Relaxed structures from a DFT study of the reaction H(g) + NH2* → NH* + H2(g) (abstraction by a radical) at a surface C atom at a step's edge on otherwise H-covered 4H-SiC(0001) with bilayer steps

They can include metastable forms and reference structures, such as a clean host or a free molecule. Learned potentials proposed many of the starting structures, and made any amorphous part.

A slab (C80H64NSi80, net moment 1 μB), relaxed in r2SCAN+rVV10 with the first 96 atoms held:
225
Lattice="12.2996 0 0 0 21.3035 0 0 0 20" pbc="T T F"
H 0 1.775 6
H 3.075 1.775 6
H 6.15 1.775 6
H 9.225 1.775 6
H 1.538 4.438 6
H 4.612 4.438 6
H 7.687 4.438 6
H 10.762 4.438 6
H 0 7.101 6
H 3.075 7.101 6
H 6.15 7.101 6
H 9.225 7.101 6
H 1.538 9.764 6
H 4.612 9.764 6
H 7.687 9.764 6
H 10.762 9.764 6
H 0 12.427 6
H 3.075 12.427 6
H 6.15 12.427 6
H 9.225 12.427 6
H 1.538 15.09 6
H 4.612 15.09 6
H 7.687 15.09 6
H 10.762 15.09 6
H 0 17.753 6
H 3.075 17.753 6
H 6.15 17.753 6
H 9.225 17.753 6
H 1.538 20.416 6
H 4.612 20.416 6
H 7.687 20.416 6
H 10.762 20.416 6
C 0 1.775 7.08
C 3.075 1.775 7.08
C 6.15 1.775 7.08
C 9.225 1.775 7.08
C 1.538 4.438 7.08
C 4.612 4.438 7.08
C 7.687 4.438 7.08
C 10.762 4.438 7.08
C 0 7.101 7.08
C 3.075 7.101 7.08
C 6.15 7.101 7.08
C 9.225 7.101 7.08
C 1.538 9.764 7.08
C 4.612 9.764 7.08
C 7.687 9.764 7.08
C 10.762 9.764 7.08
C 0 12.427 7.08
C 3.075 12.427 7.08
C 6.15 12.427 7.08
C 9.225 12.427 7.08
C 1.538 15.09 7.08
C 4.612 15.09 7.08
C 7.687 15.09 7.08
C 10.762 15.09 7.08
C 0 17.753 7.08
C 3.075 17.753 7.08
C 6.15 17.753 7.08
C 9.225 17.753 7.08
C 1.538 20.416 7.08
C 4.612 20.416 7.08
C 7.687 20.416 7.08
C 10.762 20.416 7.08
Si 0 0 7.707
Si 3.075 0 7.707
Si 6.15 0 7.707
Si 9.225 0 7.707
Si 1.538 2.663 7.707
Si 4.612 2.663 7.707
Si 7.687 2.663 7.707
Si 10.762 2.663 7.707
Si 0 5.326 7.707
Si 3.075 5.326 7.707
Si 6.15 5.326 7.707
Si 9.225 5.326 7.707
Si 1.538 7.989 7.707
Si 4.612 7.989 7.707
Si 7.687 7.989 7.707
Si 10.762 7.989 7.707
Si 0 10.652 7.707
Si 3.075 10.652 7.707
Si 6.15 10.652 7.707
Si 9.225 10.652 7.707
Si 1.538 13.315 7.707
Si 4.612 13.315 7.707
Si 7.687 13.315 7.707
Si 10.762 13.315 7.707
Si 0 15.978 7.707
Si 3.075 15.978 7.707
Si 6.15 15.978 7.707
Si 9.225 15.978 7.707
Si 1.538 18.641 7.707
Si 4.612 18.641 7.707
Si 7.687 18.641 7.707
Si 10.762 18.641 7.707
C 0.001 0.006 9.546
C 3.075 0.005 9.546
C 6.15 0.005 9.546
C 9.225 0.006 9.546
C 1.539 2.648 9.578
C 4.613 2.647 9.578
C 7.688 2.647 9.578
C 10.763 2.649 9.578
C 0.002 5.297 9.601
C 3.077 5.295 9.601
C 6.151 5.294 9.601
C 9.226 5.296 9.601
C 1.54 7.968 9.604
C 4.614 7.966 9.606
C 7.688 7.966 9.604
C 10.764 7.968 9.603
C 0.002 10.643 9.611
C 6.15 10.648 9.615
C 9.223 10.642 9.611
C 3.072 10.655 9.617
C 1.527 13.328 9.576
C 4.611 13.321 9.604
C 7.691 13.324 9.584
C 10.76 13.32 9.595
C 3.074 15.995 9.6
C 6.15 15.995 9.599
C 9.225 15.996 9.599
C 12.297 15.997 9.599
C 1.537 18.677 9.649
C 4.612 18.676 9.649
C 7.687 18.677 9.649
C 10.762 18.678 9.649
Si 0.001 1.755 10.171
Si 3.076 1.754 10.171
Si 6.151 1.754 10.171
Si 9.226 1.754 10.171
Si 1.539 4.398 10.229
Si 4.614 4.396 10.229
Si 7.69 4.397 10.229
Si 10.764 4.399 10.229
Si 0.002 7.066 10.233
Si 3.076 7.063 10.23
Si 6.153 7.062 10.231
Si 9.227 7.065 10.233
Si 1.542 9.747 10.246
Si 4.607 9.749 10.232
Si 7.685 9.743 10.247
Si 10.764 9.746 10.244
Si 0.002 12.433 10.201
Si 3.057 12.449 10.223
Si 6.157 12.438 10.219
Si 9.222 12.431 10.204
Si 1.534 15.099 10.208
Si 4.612 15.101 10.218
Si 7.688 15.099 10.21
Si 10.762 15.101 10.213
Si -0.001 17.772 10.244
Si 3.074 17.77 10.244
Si 6.15 17.77 10.244
Si 9.225 17.771 10.244
Si 1.538 20.494 10.256
Si 4.613 20.494 10.256
Si 7.688 20.494 10.256
Si 10.763 20.495 10.256
H 0.009 12.468 11.694
H 6.235 12.503 11.7
H 9.217 12.464 11.696
H 2.95 12.554 11.692
H 1.532 15.085 11.698
H 4.613 15.105 11.707
H 7.689 15.087 11.701
H 10.762 15.093 11.703
H 0 17.738 11.736
H 3.074 17.737 11.736
H 6.151 17.737 11.736
H 9.225 17.737 11.736
C 0.002 1.585 12.047
C 3.076 1.583 12.047
C 6.152 1.583 12.047
C 9.227 1.583 12.047
C 1.54 4.29 12.117
C 4.615 4.284 12.116
C 7.693 4.284 12.116
C 10.766 4.291 12.117
C 0.005 6.991 12.122
C 3.083 6.98 12.119
C 6.157 6.968 12.12
C 9.23 6.988 12.121
C 1.552 9.63 12.125
C 7.684 9.622 12.126
C 10.767 9.634 12.121
C 4.637 9.657 12.134
Si 1.538 0.515 12.346
Si 4.614 0.514 12.345
Si 7.69 0.514 12.345
Si 10.764 0.515 12.345
H 1.57 10.644 12.549
H 10.766 10.649 12.544
H 7.667 10.634 12.554
Si 0.002 3.359 12.719
Si 3.077 3.356 12.719
Si 6.154 3.355 12.718
Si 9.23 3.356 12.719
Si 1.538 6.079 12.734
Si 4.618 6.069 12.735
Si 7.699 6.071 12.734
Si 10.767 6.082 12.734
N 4.559 10.959 12.701
Si 3.075 8.744 12.753
Si 6.164 8.726 12.755
Si 0.007 8.768 12.752
Si 9.231 8.764 12.752
H 4.848 10.923 13.688
H 1.538 21.199 13.698
H 4.614 21.199 13.698
H 7.69 21.199 13.697
H 10.765 21.199 13.698
H 0.003 3.349 14.209
H 3.077 3.348 14.209
H 6.153 3.347 14.209
H 9.229 3.347 14.209
H 1.544 6.092 14.225
H 4.616 6.085 14.226
H 7.694 6.084 14.225
H 10.768 6.091 14.226
H 0.006 8.768 14.243
H 3.122 8.784 14.241
H 6.118 8.786 14.246
H 9.23 8.765 14.243
